Within GGA-PBEsol, La2Au6Al (P-3m1) is found to have a bulk modulus B of 107 GPa.

Within MACE-MPA-0 (machine-learned potential), AlNbO4 (P2/c) is found to have a bulk modulus B of 188 GPa.

Within GGA-PBEsol, LaSH (P-6m2) is found to have a bulk modulus B of 87 GPa.

Within HSE06, BeMnO2 (I-42d) (remark: not the ground state) is found to have a bulk modulus B of 163 GPa.

ZrTiV3Co (R3m) was studied in PET-OMat-S (machine-learned potential), where its bulk modulus B equals 146 GPa.

Within GGA-PBEsol, Pd5GeP (P4/mmm) (using the Pd5SnP cell parameters) is found to have a bulk modulus B of 146 GPa.

CsHgTlCl6 (P312) was studied in GGA-PBEsol, where its bulk modulus B equals 15 GPa.

LaNi2Ga (P63/mmc) was studied in GGA-PBEsol, where its bulk modulus B equals 92 GPa.

Within rev-vdW-DF2, AuPO2 (Pm) is found to have a bulk modulus B of 45 GPa.

LuFeSi (P4/nmm) was studied in r²SCAN, where its bulk modulus B equals 117 GPa.

RuSn2 (I4/mcm) was studied in r²SCAN, where its bulk modulus B equals 133 GPa.

zinc metatitanate (ZnTiO3) (Pnma) was studied in GGA-PBEsol, where its bulk modulus B equals 210 GPa.

silicon(IV) sulfide (SiS2) (C2/m) was studied in SOGGA, where its bulk modulus B equals 76 GPa.

Within GGA-PBEsol, magnesium polonide (MgPo) (F-43m) is found to have a bulk modulus B of 31 GPa.

Within MACE-MPA-0 (machine-learned potential), VFeCoGe (P4mm) is found to have a bulk modulus B of 150 GPa.

HfZrIr2Co2In2 (P-4m2) was studied in r²SCAN, where its bulk modulus B equals 176 GPa.